First-principles data

CO2 adsorbed on fluorinated α-Al2O3(0001), with 15.3 bridging F per nm², coverage 0.73 per nm², intact by r2SCAN+rVV10 → d_min(C_ads···F_surf), nonbonded 2.84 Å, largest-magnitude change in C-O bond length on adsorption (signed) 0.001 Å